Computed values

Q: What does RPBE on rescaled r2SCAN geometries give for a freestanding 0.64-nm-thick (110)-oriented thin film of cubic HfN (hafnium nitride) (No. 225) (4 atomic layers, in a competing nonmagnetic state) (remark: functionals differ widely on its moments)?
A: The energy per 8-atom cell relative to the spin state with moments of up to 0.34 μB summing to 0.7 μB is 0.058 eV.

Q: What does DFT-PBEsol give for Ge diffusing interstitially in wurtzite BeO (path: the lowest for long-range travel within one plane, charge 0) (remark: not checked against measurements)?
A: The barrier height for migration is 0.81 eV.